Simulation summary

- interstitial H in amorphous InGaZnO4 of low density (4.75 g/cm³), 168-atom sample no. 7: HSE06 (relaxed in HSE06) + transition-state theory with r2SCAN prefactors (remark: a learned potential made the glass; the activation energy is too high, to judge by measurements) log10 of the defect's diffusivity in cm²/s (charge +1, at 100 °C) -19.5, log10 of the defect's diffusivity in cm²/s (charge +1, at 200 °C) -15.8, log10 of the defect's diffusivity in cm²/s (charge +1, at 300 °C) -13.3, log10 of the defect's diffusivity in cm²/s (charge +1, at 400 °C) -11.6